DFT results

compound	space group	system	theory	remark	result
CuFe2S4	R3m	-	r2SCAN	-	bulk modulus B 107 GPa
monoclinic BiRuO$_5$	C2/c, monoclinic	-	r2SCAN+rVV10	-	magnetic moment per atom 0.00 Bohr magnetons per atom
tetragonal Ni$_8$Sn	I4/mmm, tetragonal	-	r2SCAN	-	mean atomic volume 11.5 Å³ per atom
hexagonal Zr$_9$Ni$_9$Al$_2$Si$_7$	P$\bar{6}$m2, hexagonal	-	r2SCAN	the magnetic order is undecided	magnetic moment per atom 0.00 Bohr magnetons per atom
ReCN	P-3m1	-	r2SCAN	-	theoretical bandgap energy 0.60 eV
monoclinic AuCAs	P2/m, monoclinic	-	r2SCAN+rVV10	-	calculated density 9.61 g/cm3; energy relative to competing phases 44 meV/atom; cohesive energy per atom 4.83 eV per atom; DOS(E$_F$) 0.20 per eV per atom
CoBTe3	P21	-	r2SCAN+rVV10	-	mean atomic volume 22.9 Å³ per atom
In2WO6	Pbcn	no spin	r2SCAN	-	mean atomic volume 12.1 Å³ per atom
D019 Mn$_3$Ga	-	-	r2SCAN	-	noncollinear (NCL) energy gain ΔE vs. the lowest collinear (CL) state 76.8 meV per magnetic atom; energy gain of noncollinear order at fixed geometry 88.5 meV per magnetic atom; stabilisation energy of non-coplanar magnetic order with respect to the lowest-energy planar or collinear order 0.0 meV per magnetic atom; energy gain of the lowest magnetic state found (collinear or noncollinear) over the trial's own order 76.8 meV per magnetic atom; angle between moments on the nearest non-collinearly aligned neighbours 120 degrees; resultant moment per magnetic site with spin orientations relaxed 0.00 Bohr magnetons
cubic ScFe$_2$P	Fm$\bar{3}$m, cubic	-	r2SCAN	-	mean atomic volume 11.6 Å³ per atom
tetragonal Tl$_2$BeSnTe$_4$	I$\bar{4}$2m, tetragonal	-	r2SCAN+rVV10	-	calculated density 7.08 g/cm3; energy relative to competing phases 28 meV/atom; cohesive energy per atom 3.08 eV per atom
orthorhombic Ba$_3$V$_4$Ag$_3$	Cmmm, orthorhombic	-	r2SCAN	-	calculated density 5.74 g/cm3; energy relative to competing phases 332 meV/atom; cohesive energy per atom 3.17 eV per atom; DOS(E$_F$) 0.68 per eV per atom
Sb2SiS5	P2/c	-	r2SCAN+rVV10	-	theoretical lowest direct bandgap 2.27 eV
Ga2TiO2	Cm	-	r2SCAN	-	mean atomic volume 15.1 Å³ per atom
RbK3Na2Al2H12	P-4m2	reaction: release_H2	the RPA on a reaction (on r2SCAN's orbitals)	-	energy required to liberate one H$_2$ molecule at the RPA level 1.11 eV per molecule
monoclinic HfTi$_2$N$_4$	C2/m, monoclinic	-	r2SCAN	-	calculated density 6.03 g/cm3; energy relative to competing phases 11 meV/atom; cohesive energy per atom 6.73 eV per atom